Simulation summary

[RPBE] ordered HfS1.5Se0.5, 2D slab, uniaxial strain εyy = +0.75%, y in-plane and ⊥ shortest lattice vector: VBM depth below vacuum = 6.06 eV
[WC] Cd2ZnCl6, 2D slab, biaxially strained in plane by +3.6%: VBM depth below vacuum = 8.08 eV
[HSEsol] ScSbSe2Te, sheet, +2% biaxial strain in its plane (remark: doubtful): VBM depth below vacuum = 6.49 eV
[PBE] ordered Zr0.5Ti0.5SnS4, 2D slab, biaxially strained in plane by +1.5%: VBM depth below vacuum = 6.96 eV
[PBE] GaTe, sheet: VBM depth below vacuum = 5.30 eV
[PBEsol] Sb2Se3, sheet: VBM depth below vacuum = 5.41 eV
[HSEsol] LiBiCl4, 2D slab: VBM depth below vacuum = 8.13 eV
[SCAN] GeSc2Te4, sheet, +0.8% uniaxial strain along a shortest lattice vector: VBM depth below vacuum = 5.51 eV
[HSE06] WSe2, sheet, on the lattice of WS2: VBM depth below vacuum = 5.36 eV
[PBE] ordered W0.5Mo0.5S2, 2D slab, biaxially strained in plane by -1.5%: VBM depth below vacuum = 5.77 eV
[HSE06] ordered ZnSe0.75Te0.25, 2D slab (remark: doubtful): VBM depth below vacuum = 5.83 eV
[rSCAN] SnS2, sheet: VBM depth below vacuum = 7.18 eV
[PBE] PtS2, 2D slab: VBM depth below vacuum = 6.37 eV
[PBEsol] GeSe, 2D slab, biaxially strained in plane by -1.5%: VBM depth below vacuum = 4.01 eV
[HSE06@PBE] SbI3, sheet, +1.6% biaxial strain in its plane: VBM depth below vacuum = 6.66 eV
[PBE] ordered In0.5Ga0.5Se, 2D slab, uniaxial Δa/a0 = +0.8%, with a the shortest lattice vector (remark: doubtful): VBM depth below vacuum = 5.83 eV